| Formula | Space group | Case | Method | Shear modulus [GPa] | E [GPa] |
|---|---|---|---|---|---|
| KSi2O4Br | R-3m | - | r2SCAN+rVV10 | 14 | 38 |
| CsCl-type LaHg | - | spin polarization neglected | DFT-r2SCAN | 13 | 37 |